{"formula": "an O vacancy in a stack of monoclinic HfO2(010) between TiN(001) electrodes with 7.5 more O per nm²", "case": "4.4 Å from the electrode's outer plane at interface 2, in the monoclinic HfO2, at a site bonded to 3 Hf, 9.4×10¹³ per cm²", "xc": "LAK", "remark": "one site in one model; not checked against measurements", "E_f(EF,electrode) relative to molecular O2 [eV]": 4.96, "scavenging energy of this site's O into the electrode onto an inner N site, the displaced N moving towards or into the interface (negative if favorable) [eV]": 4.38, "ΔE_scav for O from this site into a N vacancy already present in the electrode (< 0 favourable) [eV]": -0.23, "energy change on moving this site's O atom to the closer interface (negative if energetically favorable) [eV]": 2.71}
{"formula": "Hf-site Ti in the TiN(111)/o-phase Hf0.5Zr0.5O2/TiN(111) capacitor enriched in O by 5.6 atoms/nm²", "case": "in orthorhombic Hf0.5Zr0.5O2, 3.0 Å from the outermost electrode plane at interface 1, site coordinated by 7 O, areal density 6.3×10¹³ cm⁻²", "xc": "GGA-PBEsol", "remark": "one site in one model; not checked against measurements", "formation energy at the electrode's Fermi level (against hcp Ti and hcp Hf) [eV]": 0.50}
{"formula": "interstitial O in a stack of amorphous Al2O3 between Mo(110) electrodes", "case": "3.3 Å inside the electrode from interface 1, 8.9×10¹³ per cm²", "xc": "GGA-PBEsol", "remark": "one site in one model; not checked against measurements", "E_f(EF,electrode) relative to molecular O2 [eV]": -0.79}